Calculated properties

vacuum-separated Hf₀.₅Zr₀.₅O₂ (001) slab containing 6 cation planes and constructed from the non-centrosymmetric orthorhombic structure (space group Pca2_1), polar axis along c, alternating Hf/Zr layers, 3 OH⁻ added to the positive face and 3 H⁺ to the negative face per 1×2 cell (53 Å²) by r2SCAN+rVV10 (remark: not checked against measurements) => avg. bond length (cation layer no. 1 from the +P surface) 2.100 Å, avg. bond length (cation layer no. 2 from the +P surface) 2.138 Å, avg. bond length (cation layer no. 3 from the +P surface) 2.138 Å, avg. bond length (cation layer no. 4 from the +P surface) 2.139 Å, avg. bond length (cation layer no. 5 from the +P surface) 2.137 Å, avg. bond length (cation layer no. 6 from the +P surface) 2.100 Å
vacuum-separated ZrO₂ (111) slab containing 5 cation planes and constructed from the non-centrosymmetric orthorhombic structure (space group Pca2_1), polar axis [001], coverage of 1 H₂O per 46 Å² on each face, with 1 H⁺ per 46 Å² shifted from the positive face to the negative face by r2SCAN+rVV10 (remark: not checked against measurements) => avg. bond length (cation layer no. 1 from the +P surface) 2.149 Å, avg. bond length (cation layer no. 2 from the +P surface) 2.147 Å, avg. bond length (cation layer no. 3 from the +P surface) 2.148 Å, avg. bond length (cation layer no. 4 from the +P surface) 2.146 Å, avg. bond length (cation layer no. 5 from the +P surface) 2.137 Å